Calculated properties

AgHfSi₂ (P4/nmm) by BLYP => density of states within about 0.2 eV of the Fermi level 0.464 states/eV per atom
GeMn₈ (I4/mmm) by DFT (PBEsol) => density of states within about 0.2 eV of the Fermi level 1.219 states/eV per atom, shear modulus (Hill average) 110.0 GPa, Young's modulus (Hill average) 290.9 GPa, elastic constant C11 420.2 GPa, elastic constant C12 162.2 GPa, elastic constant C13 231.5 GPa
Ni₅V (F4̄3m) by HSE06 hybrid DFT => calculated band gap 0.00 eV
GaInS₃ (P6₁), +2% biaxial strain in the (0001) plane, other dimensions held by r2SCAN meta-GGA => mean electron mass 0.26 m_e
BO₃Rh (R3̄c) by DFT-LDA (remark: doubtful: it includes the strain energy of another functional's geometry) => energy of formation -1.85 eV/atom
CaGe₂S₃ (I4/mmm), on the lattice of CaSn2S3 by HSE06 hybrid DFT => calculated band gap 1.38 eV
B₄Rh₂Ta (Immm) by HSE12 => calculated band gap 0.00 eV
GaO₄Sb (P2/c) by LAK => median energy of the optical transitions 10.36 eV
Pd6Se (R-3m), -2% uniaxial strain along [1-100] by r2SCAN meta-GGA => lattice constant a 4.388 Å, lattice constant c 19.02 Å, density 11.07 g/cm³, mean distance to the nearest neighbour 2.631 Å, shortest distance from Pd to its first shell of neighbours 2.562 Å, longest distance from Pd to its first shell of neighbours 3.225 Å
HfO₆PtSr₂ (Fm3̄m), at 2.5 GPa by WC => volume 12.8 Å³/atom
Na6HgSn2 (C2/m) by revTPSS (remark: doubtful: it includes the strain energy of another functional's geometry) => energy of formation -0.22 eV/atom
Rh2CoPtAl4 (R-3m), -1% biaxial strain in the (0001) plane by r2SCAN meta-GGA => density of states within about 0.2 eV of the Fermi level 0.216 states/eV per atom, spin polarisation near the Fermi level 36.50 %, largest spin moment on one atom 1.310 μB